Calculated properties

When interstitial H (H_i) in Co2Mn (P-3m1) is calculated with r²SCAN, the single-atom hydrogen binding energy in the host is -0.36 eV, the ΔV_rel(H_i) is 3.6 Å3, the change in total magnetization of the cell upon insertion of one H atom is 0.07 μ_B and the net magnetic moment reduction caused by one added H atom is -0.07 μ_B.
When a Be2S3Zn(0 1 0) slab (Fdd2) is calculated with RPBE, the H adsorption energy (RPBE) is 1.79 eV.
When B2CrInO6 (R-3) is calculated with r2SCAN+U+rVV10 (remark: the magnetic order is undecided), the largest site-resolved magnetic moment is 2.46 μ_B, the Js is 0.37 T and the energy advantage of parallel spin alignment over the best alternative arrangement is 0.0 meV per magnetic atom.
We ran r²SCAN on a CdO3Zn2(1 0 1) slab (Cc) and found that its E_surf is 1.03 J m⁻².
We ran GGA-PBEsol on an IrNi2V(0 0 1) slab (P4/mmm) (no spin) and found that its E_surf is 2.99 J m⁻².
When interstitial H (H_i) in Ag2GeMgSe4 (Pc) is calculated with r2SCAN+rVV10, against HSE06's band edges, the donor depth below Ec is 0.40 eV, the acceptor ionization energy ΔEA from the valence band edge is 1.33 eV, the depth ΔE of the deepest defect level from the closer of Ec and Ev is 0.40 eV and the formation energy of interstitial H⁺ with the Fermi level at the valence band maximum is 0.54 eV.
When HoOF (R-3m) is calculated with r²SCAN, the energy of the self-trapped hole level above the valence band maximum is 2.71 eV and the hole self-trapping energy is 0.959 eV.
We ran a hydrogen-like model (on r2SCAN+rVV10's band mass) on interstitial F (F_i) in As3Ga4Sb (P-43m) (remark: a hydrogen-like estimate) and found that its acceptor ionization energy ΔEA from the valence band edge is 0.03 eV and its depth ΔE of the deepest defect level from the closer of Ec and Ev is 0.03 eV.